| compound | space group | case | functional | remark | ionization energy [eV] |
|---|---|---|---|---|---|
| HfSeH$_{2}$ | R$\bar{3}$m | sheet, N = 3 layers | r²SCAN+rVV10 | - | 5.78 |
| MgVI$_{4}$ | - | neutral iodine on the vanadium site in a sheet, 36-atom supercell | HSEsol | - | 5.93 |
| W$_{4}$SnS$_{10}$ | Cm | sheet, 1L | r²SCAN+D3(BJ) | - | 5.70 |
| NaNiO$_{2}$ | Pmmn | (010) surface, 6.8 Å thick film | HSE06 hybrid DFT | doubtful: the run may have ended in a false, metastable or unconverged electronic or spin state | 5.64 |
| SrYCuSe$_{3}$ | P2$_{1}$/m | (010) surface, 8.1 Å thick film | WC | - | 4.82 |
| Pb$_{2}$STe | - | sheet | DFT-LDA | doubtful | 4.55 |
| Mg$_{2}$NiO$_{3}$ | P$\bar{3}$m1 | (11$\bar{2}$0) surface, 8.9 Å thick film | MS-PBEl | - | 3.96 |
| Rb$_{2}$TeO$_{2}$F$_{4}$ | C2/m | (110) surface, 5.2 Å thick film | HSE06 hybrid DFT | - | 6.61 |
| BiSbSeTe$_{2}$ | Cm | sheet, N = 2 layers | r²SCAN+D4 | doubtful | 5.07 |
| GaAlP$_{2}$ | P2$_{1}$/m | (001) surface, 6.4 Å thick film | GAM | - | 5.55 |
| SrAuAs | P6$_{3}$/mmc | (11$\bar{2}$0) surface, 8.9 Å thick film | HSE06 hybrid DFT | - | 3.97 |
| Mg$_{2}$SeI$_{2}$ | P$\bar{3}$m1 | sheet, N = 2 layers | r²SCAN+D3(BJ) | - | 6.43 |
| YbVO4 | I41/amd | (100) surface, 7.0 Å film | DFT (PBEsol) | 4f levels left out | 7.44 |
| In$_{3}$GaPSb$_{3}$ | Cm | (010) surface, 6.6 Å thick film | HSE06 hybrid DFT | - | 5.11 |
| PbCdSe$_{2}$ | P6$_{3}$mc | (10$\bar{1}$0) surface, 7.3 Å thick film | r2SCAN meta-GGA | - | 5.51 |
| Ba$_{3}$In$_{2}$Bi$_{4}$ | - | (010) film, approximately 7 Å thick, indexed in the unit cell of the ordered structure | WC | - | 3.45 |
| SrNiO$_{3}$ | P6$_{3}$mc | (10$\bar{1}$0) surface, 4.6 Å thick film | r²SCAN+rVV10 | - | 4.18 |
| CdHg$_{4}$SSe$_{4}$ | I$\bar{4}$m2 | (100) surface, 6.4 Å thick film | DFT-LDA | - | 5.47 |
| CdGeN$_{2}$ | I$\bar{4}$2d | (110) surface, 8.6 Å thick film | vdW-DF-C09 | - | 5.43 |
| BaAgSbSe$_{3}$ | P2$_{1}$/m | (010) surface, 4.2 Å thick film | optB88-vdW | - | 4.67 |
| In$_{2}$Ga$_{2}$BAs$_{5}$ | Cm | (010) surface, 5.9 Å thick film | DFT (PBEsol) | - | 4.98 |
| MgCdSSe | Cm | (010) surface, 8.3 Å thick film | DFT-LDA | - | 6.23 |
| CdZrF$_{6}$ | Fm$\bar{3}$m | (001) surface, 4.2 Å thick film | HSEsol | - | 10.69 |
| NaYTl$_{2}$Cl$_{6}$ | R$\bar{3}$ | (11$\bar{2}$0) surface, 3.8 Å thick film | r2SCAN meta-GGA | - | 6.58 |